Calculated properties

Hf$_{2}$V$_{2}$AsP (Cmmm) was studied in r2SCAN, where its total magnetic moment per atom equals 0.00 μB per atom.
KIr$_{3}$Ga$_{2}$ (P6/mmm) was studied in r2SCAN, where its largest local moment equals 0.16 μ_B, its saturation magnetic polarisation J$_{s}$ equals 0.05 T, its absolute DOS spin polarization at E$_{F}$ equals 46 % and its E(lowest non-FM order) − E(FM) equals 4.2 meV per magnetic atom.
Within r2SCAN, Eu$_{2}$BrClF$_{2}$ (P4mm) is found to have a volume of 20.5 Å^3/atom.
Within HSE06, rock salt CrN (Fm$\bar{3}$m) is found to have a formation enthalpy of -0.80 eV/atom. Experiment gives it a formation enthalpy of -123 kJ/mol (298 K).
GaSb, doped with 10^20.2 cm⁻³ Zn, grown at 700 °C with anion share 0.6 and 10^−3 bar of hydrogen, annealed at 350 °C was studied in HSE (33% exact exchange) defect energies in mass action, where its log10 of the hole concentration in cm⁻³ equals 20.20, its log10 of the compensating charge concentration in cm⁻³ equals 16.76 and its chemical-potential supersaturation equals -0.234 eV.
Within r2SCAN, Nb-doped (10^20.49 cm⁻³) WS$_{2}$ alloyed with 17% WSe$_{2}$ and grown at 1100 °C with an anion share of 0.9 is found to have a log10 of the hole concentration in cm⁻³ of 20.49 and a chemical-potential supersaturation of -0.276 eV.
UHfN2 (R-3m) was studied in r2SCAN, where its theoretical density equals 14.11 g/cm³, its ΔE vs. competing phases equals -43 meV per atom, its cohesive energy (E$_{coh}$) equals 7.14 eV/atom and its electronic density of states at the Fermi level N(E$_{F}$) equals 0.33 per eV per atom.
SrPbF$_{4}$ (P4/nmm) was studied in DD-r2SCANH with spin-orbit coupling, where its theoretical energy gap equals 7.49 eV.
the (110) ZrTc$_{2}$Sb surface (Fm$\bar{3}$m) was studied in RPBE (remark: on (110), nearest to Tc), where its activation barrier E$_{a}$ for N$_{2}$(ads) dissociation calculated with the RPBE functional equals 1.35 eV.
a gate stack of WC, 2.6 nm of HfO$_{2}$ and 0.5 nm of interfacial SiO$_{2}$ with 1 yttrium atom(s) incorporated in the cap plane and 2 carbon atom(s) in the oxygen plane was studied in PBEsol rigid separation, where its work of separation equals 8.02 J m-2.
The (10-11) surface of LaPdBi (P63/mmc) was studied in r2SCAN+rVV10, where its γ$_{surf}$ equals 1.03 J m-2.
Within r2SCAN+rVV10, HgIn$_{2}$S$_{4}$ thiospinel is found to have a theoretical density of 5.74 g/cm³, a ΔE vs. competing phases of -32 meV per atom and a cohesive energy (E$_{coh}$) of 3.27 eV/atom. When it is measured, the density is 5.815 g/cm³ (spinel, calculated from lattice parameter, X-ray density).
Tl2PdSe2 (Pbam) was studied in r2SCAN+rVV10, where its total magnetic moment per atom equals 0.00 μB per atom.
a solid solution of 20% Ge in Si grown at 600 °C and containing 10^19.5 Ga dopant atoms per cm³ was studied in r2SCAN, where its log10 of the hole concentration in cm⁻³ equals 19.50 and its chemical-potential supersaturation equals -0.115 eV.
the (113) Zr$_{2}$Ir$_{9}$Pt$_{4}$Al$_{5}$ surface (P4/mmm) was studied in r2SCAN, where its work function Φ equals 4.56 eV.
KLu$_{2}$AgS$_{4}$ (R3m) was studied in r2SCAN, where its effective hole mass m$_{h}$* along the direction of largest mass equals 29.16 m_e, its density of states effective mass of holes m$_{dh}$ equals 2.05 m_e, its energy separation between the highest and second-highest valence bands at the VBM k-point equals 0.00 eV and its minimum splitting between the top two valence bands near the VBM equals 0.00 eV.